DFT results

formula & symmetry & expt. & theory & result \\
\hline
C14H17N3S & P-1 & - & r2SCAN+rVV10 & E$_{form}$ 0.0 eV/atom \\
nickel phosphorus triselenide (NiPSe$_{3}$) & #148 & NiPSe3 (C2/m): optical gap = 1.2 eV & DFT-HSE06 & calculated smallest valence-to-conduction band separation at the same k-point 2.50 eV \\
Cs$_{2}$PbO$_{2}$ & #2 & - & r2SCAN+rVV10 & mean atomic volume 28 Å^3/atom \\
AgAu$_{4}$ & #87 & - & DFT-r2SCAN & interband contribution to ε$_{2}$ at 0.5 eV 80; interband contribution to ε$_{2}$ at 0.75 eV 21; interband contribution to ε$_{2}$ at 1 eV 8.0; interband contribution to ε$_{2}$ at 1.25 eV 4.0; interband contribution to ε$_{2}$ at 1.5 eV 2.4; interband contribution to ε$_{2}$ at 2 eV 1.2 \\
MnRh$_{2}$Te$_{2}$Se$_{2}$ & #12 & - & DFT-HSE06 & calculated E$_{gap}$ 0.0 eV \\
Tl$_{2}$CmP$_{2}$S$_{7}$ & #12 & - & r2SCAN+rVV10 & average QTAIM charge of Tl 0.70 e; average Bader charge of Cm 1.89 e; average QTAIM charge of P 1.52 e; average QTAIM charge of S -0.90 e \\
Sr$_{2}$MnMoO$_{6}$ & #87 & - & r2SCAN+U & mean Sr Bader volume 15.7 Å^3; mean Mn Bader volume 7.8 Å^3; mean Mo Bader volume 9.1 Å^3; mean O Bader volume 12.6 Å^3 \\
Sr$_{2}$CuIO$_{6}$ & #87 & - & DFT-r2SCAN & main component V$_{zz}$ of the EFG tensor at Sr -3.95 ×10²¹ V/m²; electric field gradient asymmetry η at the strontium nucleus 0.00; abs(C$_{Q}$) for Sr 29.1 MHz; highest NQR transition frequency for Sr 4.85 MHz; main component V$_{zz}$ of the EFG tensor at Cu -1.13 ×10²¹ V/m²; electric field gradient asymmetry η at the copper nucleus 0.00 \\